DFT results

DFT-PBEsol run on Ni₂AgCu₂Al₅ (C2/m) finished: average volume per atom = 13.9 Å³/atom
DFT-PBEsol run on K₂ZnCoH₆ (P3̄m1) finished: stiffness matrix element C13 = 2.08 GPa, stiffness matrix element C33 = 175.3 GPa, stiffness matrix element C44 = 10.79 GPa, largest local magnetic moment (spin contribution) = 0.224 Bohr magnetons, Hill-averaged Poisson ratio = 0.239, aggregate compressional wave velocity VP = 4.434 km s⁻¹
rVV10 run on V₅ReFe₄ (P4/mmm) finished: enthalpy of formation = -0.17 eV/atom
PBEsol+SOC run on Co₂Pd₇ (P3̄1m) finished: mean density of states in a window of roughly ±0.2 eV centred on EF = 1.197 states/eV per atom, largest local magnetic moment (spin contribution) = 2.067 Bohr magnetons, largest orbital moment magnitude on any atom = 0.104 Bohr magnetons